## Au$_2$Ni$_3$Sn$_2$ in Cm, under uniaxial strain of -2.4% in the [010] direction, other dimensions fixed
DFT (PBE) results
mean distance to the nearest neighbour: 2.533 Å
shortest distance from Ni to its first shell of neighbours: 2.447 Å
longest distance from Ni to its first shell of neighbours: 2.778 Å